First-principles data

HSE06 predicts that the (10-11) surface of Ba5Bi3 [P63/mcm] (ending in Bi over half a plane of Ba and Ba, from the bulk band edges) has an electron affinity of 3.0 eV.
HSE06 gives the (10-10) surface of trigonal ordered MgSe0.5S0.5 [P3m1] (top layer MgSe, then MgS, from the bulk band edges) an electron affinity of 3.3 eV.
r²SCAN predicts that the (100) surface of Cs3PuO4(OH)2·3H2O [C2/c] (ending in half a plane of CsO over H, from the bulk band edges) has an electron affinity of 2.7 eV.
HSE06 predicts that the (111) surface of orthorhombic CuMgVO4 [Cmcm] (top layer half a layer of MgO2, then Cu, from the bulk band edges) has an electron affinity of 3.8 eV.
HSE06 gives the (110) surface of orthorhombic tin tungstate (top layer O, then O, O, W and O, from the bulk band edges) an electron affinity of 4.2 eV.
r²SCAN gives the (010) surface of orthorhombic Bi3AlO6 [Cmc21] (top layer 2 O, then O, from the bulk band edges) an electron affinity of 3.3 eV.
HSE06 predicts that the (2-1-13) surface of rhombohedral octalithium plumbate [R-3] (top layer Li, then Li, Li and 2 O, from the bulk band edges) has an electron affinity of 1.6 eV.
r2SCAN+rVV10 gives the (001) surface of orthorhombic lead(II) bromide (top layer Br, then Pb, from the bulk band edges) an electron affinity of 3.1 eV.